With GGA-PBEsol, we obtain for KBaP (F-43m) (remark: doubtful) an ε_s of 10.7.

Calculations on B2GaLaO6 (R-3) with GGA-PBEsol yield an ε_s of 16.6.

Calculations on zirconium diselenide (Pca21) with GGA-PBEsol (remark: doubtful) yield an ε_s of 28.8.

With GGA-PBEsol, we obtain for the lithium palladium selenide Li2PdSe2 (Cmc21) (remark: doubtful) an ε_s of 28.6.

Calculations on lanthanum copper oxysulfide (P4/nmm) with r2SCAN meta-GGA yield an ε_s of 20.7.

With GGA-PBEsol, we obtain for BiGaO2S (P4mm) an ε_s of 26.6.

With GGA-PBEsol, we obtain for anatase hafnia an ε_s of 12.8. In the lab, HfO2 (phase not stated) shows a static permittivity of 21 (approximate value).

Calculations on the sodium cadmium bromide NaCdBr3 (R-3) with GGA-PBEsol yield an ε_s of 8.1.

Calculations on Ge3Si3N8 (R3) (-0.75% biaxial strain in the (0001) plane) with GGA-PBEsol yield an ε_s of 10.6.

Calculations on the magnesium lanthanum tantalum oxide Mg2LaTaO6 (R3) with GGA-PBEsol yield an ε_s of 18.3.

Calculations on PbFCl-type lanthanum fluorosulfide (+1% (001) biaxial strain, out-of-plane dimension fixed) with GGA-PBEsol yield an ε_s of 18.5.

Calculations on I2O2Sr2Zn (C2/m) with GGA-PBEsol yield an ε_s of 12.1.